formula & system & functional & remark & result \\
\hline
bare Mo(110) surface & reaction [C8H18O3P]* + MoO2Cl2 → Cl* + [C8H18O3P]MoO2Cl* at a full inhibitor layer of octylphosphonic acid (bound by OctPO3H2 → PC8H18O3* + ½ H2; 5.9 per nm²), 10 Pa gas pressure, 1.54 nm² cell & transition-state theory on optB88-vdW//r²SCAN+rVV10 & not checked against measurements; a structure isn't fully relaxed; from a constrained structure, not a true saddle; its electronic state is in doubt; the final products' energy is unknown; with estimated vibrations & log10 of the net rate per site in s⁻¹ at 250 °C, ignoring competing reactions -44.2; log10 of the net rate per site in s⁻¹ at 400 °C, ignoring competing reactions -34.6; log10 of the net rate per site in s⁻¹ at 550 °C, ignoring competing reactions -28.5 \\
pristine (100) surface of TiN & MoO2Cl2 adsorbed on a full inhibitor layer of methanesulfonic acid (bound by MeSO3H → CH3SO3* + ½ H2; 5.6 per nm²), less one molecule per cell,, 1.78 nm² supercell & transition-state theory on rev-vdW-DF2//r²SCAN+rVV10 & not checked against measurements; its electronic state is in doubt; with estimated vibrations & Arrhenius parameter E$_{a}$ of molecular desorption at 400 °C 1.12 eV; log10 of the rate constant for non-dissociative desorption in s⁻¹ at 250 °C 8.3; log10 of the rate constant for non-dissociative desorption in s⁻¹ at 400 °C 10.7; log10 of the rate constant for non-dissociative desorption in s⁻¹ at 550 °C 12.2 \\
amorphous SiO$_{2}$ with 4.1 OH per 100 Å² of surface & reaction O-[C3H9Si]* + Ni(dmap)2 → O-Ni(dmap)* + [C3H9Si]dmap (Ni(dmap)2 = bis(1-dimethylamino-2-propoxo)nickel) at a full inhibitor layer of (dimethylamino)trimethylsilane (bound by SiMe3(NMe2) + H* → SiC3H9* + C2H7N; 2.8 per nm²), less one molecule per cell,, 10 Pa gas pressure, 1.45 nm² cell & transition-state theory on rev-vdW-DF2//r²SCAN+rVV10 & not checked against measurements; its electronic state is in doubt; one patch of a glass that a learned potential made; the slab has a lower form; with estimated vibrations & log10 of the net rate per site in s⁻¹ at 150 °C, ignoring competing reactions -31.3; log10 of the net rate per site in s⁻¹ at 250 °C, ignoring competing reactions -26.4; log10 of the net rate per site in s⁻¹ at 350 °C, ignoring competing reactions -23.0 \\
4H-SiC(0001) surface with each outermost Si atom capped by a single H & reaction Si-H* + Hf(MeCp)2Me(OMe) → Si-Me* + HfH(MeCp)2(OMe) (Hf(MeCp)2Me(OMe) = methoxo(methyl)bis(methylcyclopentadienyl)hafnium), 10 Pa gas pressure, 0.98 nm² cell & transition-state theory on r²SCAN+rVV10 & this method missed its lab check on sticking probabilities; a lower path may exist; on the hexagonally stacked one of this polytype's two terraces; with estimated vibrations & log10 of the net rate per site in s⁻¹ at 150 °C, ignoring competing reactions -28.3; log10 of the net rate per site in s⁻¹ at 250 °C, ignoring competing reactions -23.7; log10 of the net rate per site in s⁻¹ at 350 °C, ignoring competing reactions -20.6; log10 of the net rate per site in s⁻¹ at 450 °C, ignoring competing reactions -18.3 \\
amorphous Si$_{3}$N$_{4}$ surface with 4.3 NH$_{2}$ nm⁻² and 4.3 NH nm⁻² & reaction N-[C6H12BO2]* + Hf(NMe2)4 → N-Hf(NMe2)3* + [C6H12BO2]NMe2 (Hf(NMe2)4 = tetrakis(dimethylamido)hafnium) at a full inhibitor layer of pinacolborane (bound by HBpin + H* → BC6H12O2* + H2; 1.7 per nm²), less one molecule per cell,, 1.16 nm² supercell & rev-vdW-DF2//r²SCAN+rVV10 & not checked against measurements; crowded by its periodic images; its edge-sharing tetrahedra may be unusually reactive; one patch of a glass that a learned potential made; the slab has a lower form & transition-state energy relative to the adsorbed state 2.34 eV \\
bare Ru(0001) surface & reaction [C8H17S]* + Hf(NMe2)4 → NMe2* + [C8H17S]Hf(NMe2)3 (Hf(NMe2)4 = tetrakis(dimethylamido)hafnium) at a full inhibitor layer of 1-octanethiol (bound by OctSH → C8H17S* + ½ H2; 5.7 per nm²), less one molecule per cell,, 10 Pa gas pressure, 1.57 nm² cell & transition-state theory on r²SCAN+rVV10 & not checked against measurements; from a constrained structure, not a true saddle; the reference layer relaxed to a lower form; with estimated vibrations & base-10 logarithm of the Arrhenius A factor for reaction from the adsorbed precursor state in s⁻¹ at 250 °C 8.6; log10 of the forward rate constant from the adsorbed state (s⁻¹) at 250 °C -33.1 \\
amorphous HfO$_{2}$ with 6.7 OH per 100 Å² of surface & reaction C2H5S* + H2O → EtSH + OH* at a full inhibitor layer of ethanethiol (bound by EtSH + OH* → C2H5S* + H2O; 3.3 per nm²), 1.19 nm² supercell & r²SCAN+rVV10 & this method missed its lab check on layers' densities and losses; one patch of a glass that a learned potential made; the reference surface relaxed to a lower form & reaction energy from the separated reactants to the adsorbed products -0.65 eV; reaction energy to the fully separated products, referenced to the separated reactants 0.05 eV; reaction energy for desorption of the gaseous product 0.70 eV \\
bare W(110) surface & triisobutylaluminium adsorbed on a full inhibitor layer of aniline (bound by aniline → C6H6N* + ½ H2; 2.7 per nm²), 1.48 nm² supercell & rev-vdW-DF2//r²SCAN+rVV10 & not checked against measurements & molecular ΔE$_{ads}$ (negative for binding) -1.18 eV \\
wurtzite CoO(0001) with 5.7 bridging OH per nm² (a model of cobalt's native oxide) & reaction Ru(EtCp)2 → C14H17Ru* + H* (by C-H scission, and then H2O leaves to the gas; Ru(EtCp)2 = bis(ethylcyclopentadienyl)ruthenium) at a full inhibitor layer of (dimethylamino)trimethylsilane (bound by SiMe3(NMe2) + H* → SiC3H9* + C2H7N; 2.8 per nm²), 1.40 nm² cell, gas at 10 Pa & transition-state theory on r²SCAN+rVV10 & not checked against measurements; from a constrained structure, not a true saddle; the highest top is that of the by-product's leaving; the true top may be higher; with estimated vibrations & Arrhenius E$_{a}$ of the reaction from the adsorbed state at 250 °C 2.85 eV; base-10 logarithm of the Arrhenius A factor for reaction from the adsorbed precursor state in s⁻¹ at 250 °C 13.2; log10 of the forward rate constant from the adsorbed state (s⁻¹) at 250 °C -14.3; log10 of the fraction of impinging molecules that react at 250 °C -27.9 \\
bare Rh(111) surface & reaction SiMe3(NMe2) → C5H14NSi* + H* (by C-H scission; SiMe3(NMe2) = (dimethylamino)trimethylsilane), 0.99 nm² supercell & r²SCAN+rVV10 & this method missed its lab check on barriers; r2SCAN+rVV10's magnetism here may be an artefact & transition-state energy relative to the adsorbed state 0.38 eV; ΔE‡ relative to the separated reactants -1.15 eV \\
bare NiAl(110) versus methylated amorphous SiO2 (a model of SiOCH), with 2.8 Si-CH3 and 1.4 OH per nm² & initial uptake of tricarbonyl(2,3-dimethylbutadiene)ruthenium with no inhibitor, precursor at 10 Pa & transition-state theory on optB88-vdW//r²SCAN+rVV10 (no better than guessing on published processes) & r2SCAN+rVV10 missed its lab check on sticking probabilities; first steps on ideal surfaces, not a film's selectivity; one patch of a glass that a learned potential made; the limits are for a further step that takes 1 s or no time; the slab may have a lower form; this approach missed its lab check on selectivity; uptake on NiAl(110) may be too high; uptake on SiOCH may be too low & lower bound of log10 of the NiAl(110)-to-SiOCH uptake-rate ratio at 250 °C 7.6; lower bound of log10 of the NiAl(110)-to-SiOCH uptake-rate ratio at 350 °C 4.1; log10(r_NiAl(110)/r_SiOCH) upper bound (250 °C) 11.5; log10(r_NiAl(110)/r_SiOCH) upper bound (350 °C) 11.7 \\
bare amorphous Al2O3 & reaction [C6H6N]* + HfCl4 → Cl* + [C6H6N]HfCl3 at a full inhibitor layer of aniline (bound by aniline → C6H6N* + H*; 2.7 per nm²), 1.11 nm² cell & r²SCAN+rVV10 & not checked against measurements; from a constrained structure, not a true saddle; one patch of a glass that a learned potential made; the products lie above the transition state & ΔE‡ relative to the separated reactants -0.58 eV \\
bare Co(0001) & reaction MoCl5 → MoCl4* + Cl* at a full inhibitor layer of butanethiol (bound by BuSH → C4H9S* + ½ H2; 6.1 per nm²), 1.47 nm² cell & r²SCAN+rVV10 & not checked against measurements; a surface atom is drawn up, over an unknown barrier; from a constrained structure, not a true saddle & ΔE‡ relative to the separated reactants 1.30 eV \\
bare Cu(111) & tris(tert-butoxy)(hydroxy)silane adsorbed on a full inhibitor layer of butanethiol (bound by BuSH → C4H9S* + ½ H2; 6.1 per nm²), 1.48 nm² cell & r²SCAN+rVV10 & - & shortest intermolecular H···H contact (molecule to inhibitor) 1.91 angstrom; vertical position of the precursor's Si atom relative to the topmost non-hydrogen atom of the unperturbed layer, positive above 3.6 angstrom; Bader charge of the adsorbate -0.01 e \\
Si(100)-(2×1), with one H on each dimer atom, carrying the product of Si-H* + Mo(NMe2)4 → Si-Mo(NMe2)3* + HNMe2 & reaction Mo(NMe2)3* + H2 → MoH(NMe2)2* + HNMe2, 1.18 nm² supercell & r²SCAN+rVV10 & the precursor's own reaction is doubtful & H–N separation at the saddle point for the bond that forms 1.26 angstrom; Mo–H separation at the saddle point for the bond that forms 1.92 angstrom; transition-state distance of the cleaved H-H bond 1.10 angstrom; Mo–N separation at the saddle point for the bond that breaks 2.06 angstrom; lower limit of the transition-state imaginary frequency 1174 cm-1; zero-point correction to the activation energy measured from the separated reactants 0.11 eV \\
bare Pt(111) surface & H2O adsorbed on a full inhibitor layer of acetic acid (bound by AcOH → C2H3O2* + ½ H2; 7.2 per nm²), 1.67 nm² supercell & r²SCAN+rVV10 & this method missed its lab check on layers' densities and losses; includes a rearrangement of the surface & molecular ΔE$_{ads}$ (negative for binding) -0.68 eV \\
dimerized Ge(100)-(2×1) surface saturated with one H atom per dimer atom & reaction Ge-H* + SnCl4 → Ge-SnCl3* + HCl, 1.28 nm² supercell & optB88-vdW//r²SCAN+rVV10 & r2SCAN+rVV10 missed its lab check on barriers; an approximate top, which may be no true saddle & transition-state energy relative to the adsorbed state 0.95 eV; ΔE‡ relative to the separated reactants 0.42 eV \\